Simulation summary

- amorphous Al$_2$O$_3$ with 7.2 OH/nm², reaction Mo(C6H6)2 → Mo(C6H6)* + C6H6 at a full inhibitor layer of acetylacetone (enol) (bound by Hacac + OH* → C5H7O2* + H2O; 3.6 per nm²), less one molecule per cell,, 1.11 nm² slab cell, gas phase at 10 Pa: transition-state theory on HSE06-D3(BJ)//r2SCAN+rVV10 (remark: not checked against measurements; a lower path may exist; from a constrained structure, not a true saddle; one patch of a glass that a learned potential made; the constraint may raise the top; the slab has a lower form; the true top may be higher; with estimated vibrations) log10 of the rate constant from the adsorbed state in s⁻¹ at 250 °C -11.7
- Si$_{0.5}$Ge$_{0.5}$(100)-(2×1):H (one H bonded to each dimer atom), band of the bend of GeH bonded to two Ge and Si (mixed with the bend of GeH bonded to Ge and two Si; 2 modes per cell), cell area 1.2 nm²: r2SCAN+rVV10 (remark: not checked against measurements; this method's intensities are noisy on Si and Ge, and weak ones by twofold or more; one random arrangement of the alloy) I$_{IR}$ per cell (E ⊥ surface) 0.7 km/mol
- monoclinic (P21/c) HfO2 with Cr on 6.25% of the cation sites and compensating vacancies on 1.56% of the O sites, stress-free, one quasi-random Hf30Cr2O63 cell: PBEsol (remark: not checked against measurements) calculated band gap E$_g$ (counting any defect levels) 1.17 eV
- H-terminated InN(0001)-(2×2) with N adatoms, reaction Mg(C5H5)2(g) + H* → MgC5H5* + C5H6(g) (exchange with a surface group; the molecule's C atom bonds to the surface group's H atom, and the rest of the molecule stays on the surface) at a surface N adatom, 1.30 nm² surface cell: r2SCAN+rVV10 (remark: not checked against measurements; a barrierless path may exist; a higher saddle may lie on the way; the saddle covers only a later part of the step) activation energy from the adsorbed state 1.52 eV, TS energy vs. separated reactants 0.32 eV, barrier for the back reaction of the adsorbed products 0.31 eV, overall kinetic barrier for reaction and desorption (largest cumulative climb between any state and a later one) 1.95 eV
- O-O dimer formed by self-trapped holes (peroxide, defect charge +2) in a-InGaZnO$_4$ prepared at a cooling rate of 3 K/ps, on atoms up to a few Å from an O site at the VB top, whose original bonds to Zn measured 1.89, 1.94, 1.99 and 2.10 Å: DD-PBE0 (remark: a learned potential made the glass; not checked against measurements, and a related check on crystals missed; one site in one model) E$_c$ − ε(+2/0) 1.85 eV, ε(+2/0) − E$_v$ 1.58 eV
- free-standing HfO$_2$ slab (parent phase: tetragonal P42/nmc, orientation: (101), cation layers: 3), reference cell for hkl: 3.6 × 3.6 × 5.2 Å, adsorbate loading per face: 4 H$_2$O per 45 Å²: PBEsol on r2SCAN+rVV10 geometries (remark: not checked against measurements; it may have no barrier to the lower form; only metastable) formation energy relative to monoclinic P21/c bulk and gas-phase H$_2$O at 0 K -27.7 meV per cation
- dissociation of adsorbed MoOCl$_4$ into adsorbed MoCl$_4$ and O on H-precovered Mo(110) (10.7 H atoms per nm²), surface cell area 1.12 nm²: harmonic transition-state theory on optB88-vdW//rev-vdW-DF2 (remark: the same calculation in rev-vdW-DF2 missed its lab check on clean surfaces' barriers; an adsorbed state may be short-lived; it may split as it lands; the layer rearranges into a higher form than its reference, and a lower one may exist; no saddle, as the path falls straight to the products; may be too fast, as any rise to the separated fragments isn't counted) log₁₀ of the forward rate constant k$_f$ (s⁻¹) at 200 °C 10.4, log₁₀ of the forward rate constant k$_f$ (s⁻¹) at 300 °C 10.7, log₁₀ of the forward rate constant k$_f$ (s⁻¹) at 400 °C 11.0
- α-SiO$_2$(0001) (quartz) bearing 9.7 geminal Si-OH groups per nm², ordered monolayer of the silanetriol C6H7F9O3Si (O-H* + R-Si(OH)3 → O-Si(OH)2R* + H2O, R = 1H,1H,2H,2H-perfluorohexyl), grafting density 2.44 molecules/nm², 1 per simulation cell: rev-vdW-DF2 (remark: this kind of calculation missed its lab check; the silanes aren't cross-linked) SAM thickness (uncoated surface's top atom to molecules' top atom, H atoms excluded) 6.9 angstrom